crystal & space group & case & theory & displacement d$_{max}$ of the most displaced host atom [Å] \\
\hline
GeSi5N8 & R-3m & neutral N interstitial, 28-atom cell & PBEsol & 0.504 \\
BaSrTi$_2$O$_6$ & I4mm & O$_\text{i}^{0}$, 30-atom simulation cell & PBEsol & 0.745 \\
zinc-blende AlP & F-43m & neutral Cu interstitial, 54-atom cell & PBEsol & 0.057 \\
Al$_6$As$_5$Sb & P3m1 & As$_\text{i}^{0}$, 36-atom simulation cell & PBE & 0.972 \\